Calculated properties

P-3m1 Nd2O2Se(0001) on P3121 BaZnO2(10-10) was studied in r2SCAN+rVV10 with HSE06 band edges (remark: 4f levels left out), where its valence band offset ΔE_v (positive if lower in BaZnO₂) equals 1.33 eV and its conduction band offset ΔE_c (positive if lower in BaZnO₂) equals 0.33 eV.
Pd₅B₂(201) on TeO₃(10-11) was studied in r2SCAN+rVV10 (remark: this method failed a lab check: work of separation), where its ideal work of separation (W_sep) equals 3.63 J/m².
P63/mmc MoTe2(0001) on C2/m Sc2Si2O7(010) was studied in r2SCAN+rVV10, where its ideal work of separation (W_sep) equals 0.44 J/m², its smallest cross-interface atomic separation equals 3.05 angstrom and its interfacial dipole energy equals -0.07 eV.
Within r2SCAN+rVV10 with HSE06 band edges, tetragonal GeO₂(110) deposited on Sr₃As₄(110) is found to have a valence band offset ΔE_v (positive if lower in Sr₃As₄) of -3.54 eV and a conduction band offset ΔE_c (positive if lower in Sr₃As₄) of -0.92 eV.